DFT results

When breakdown of CCF2 already adsorbed on rhodium (100) into CF2* and adsorbed C is calculated with rev-vdW-DF2 (remark: this method missed its lab check), the activation barrier relative to the adsorbed reactant is 0.99 eV. When a surface O atom (bonded to 2 Hf, and to W of the adsorbate; 0.2 Å above the adsorbate-free surface's top heavy atom) beside the adsorbed product of the step WF6 → WF5* + F* on bare (-111) surface of monoclinic HfO2 (surface coverage 0.76 nm⁻²) is calculated with r²SCAN ΔSCF on r²SCAN+rVV10 geometries (remark: its lab check passed, but had no case like this; the product may have lower forms), the binding energy E_b of the oxygen 1s level with respect to the vacuum level of the surface without adsorbates (calibrated to one measured line) is 536.30 eV, the O 1s chemical shift referenced to the substrate's own O 1s line is 0.82 eV, the initial-state term of ΔE_B(O 1s) relative to the substrate line is 0.78 eV and the final-state contribution to the O 1s core-level shift relative to the substrate peak is 0.04 eV. We ran LC-ωPBE-D3(BJ)/SMD//B3LYP-D4 on Si–C scission (cluster: SiF3-CH3, model for: low-k SiCOH, etchant: aq. F⁻) (6 additional explicit water molecules, 1 M etchant, associative mechanism) (remark: this method missed its lab check; the change with temperature is unreliable) and found that its log10 of the per-bond transition state theory rate in s⁻¹ at 80 °C in 1 M etchant is -6.2. When the etch step *InCl + HCl(g) → *InCl-Cl + H (on 1 P), where Cl is shared with In (HCl splitting its H-Cl bond; once the site has reacted with 1 HCl) on bare (110) facet of InP (periodic surface cell, 1.47 nm² in area) is calculated with r²SCAN+rVV10 (remark: not checked against measurements; a higher saddle may lie on the way; the saddle covers only a later part of the step), the transition-state energy relative to the initial state of the path is 0.77 eV and the transition-state energy vs. reactants at infinite separation is -0.75 eV. We ran ωB97M-V/SMD//B3LYP-D4 on the Ge(OH)F2-OSiH3 + HF2⁻ reaction (aqueous, Ge-O cleavage, SiGe oxide cluster model) (3 additional explicit water molecules, 1 M etchant, associative mechanism) (remark: this method missed its lab check) and found that its gas-phase ΔE_el part of the activation Gibbs energy at 25 °C is 26.7 kJ/mol, its implicit solvation contribution to the free energy barrier at 25 °C is 24.5 kJ/mol, its zero-point component ΔE_ZPE of the Gibbs activation energy at 25 °C is -4.1 kJ/mol, its thermal enthalpy contribution to the Gibbs free energy of activation at 25 °C is 0.0 kJ/mol and its entropy correction (-TΔS) to the Gibbs activation energy at 25 °C is -1.4 kJ/mol. When iodine transfer from cyclo[CH(SiI2)CHCHCHCH]* to the Si-terminated ZrSi2(021) surface (axes c < a < b), giving cyclo[CH(SiI)CHCHCHCH]* + I* is calculated with rev-vdW-DF2 (remark: this method missed its lab check; the saddle is mainly another motion than the bond's breaking), the activation barrier relative to the adsorbed reactant is 0.17 eV. When an extra Zn atom in amorphous La2O3 (mean over cells' lowest sites) is calculated with DD-PBE0 on r²SCAN geometries (remark: not checked against measurements; a learned potential made the glass; charge or spin leaves the guest in some cells), the transition level ε(+2/0) measured from the VBM is 3.78 eV. When sulfur-doped β-Ga2O3 (C2/m) at a doping level of 6.3×10²⁰ cm⁻³ (1.11% of the oxygen sites) (neutral-dopant supercell, site adjacent to 3 Ga atoms (1 on tetrahedral sites), cell held at the pristine r2SCAN lattice, spin-orbit coupling omitted) is calculated with DFT-r2SCAN (remark: not checked against measurements), the calculated in-gap impurity band centroid above the valence band edge is 0.33 eV, the calculated energy of the in-gap impurity band bottom with respect to the valence band edge is 0.20 eV, the calculated in-gap impurity band top (VBM = 0) is 0.46 eV, the filling factor of the impurity band within the energy gap is 100 %, the proportion of the impurity-induced gap states residing on sulfur is 30 % and the percentage of the dopant-induced band in the gap residing on the atoms next to sulfur is 6 %.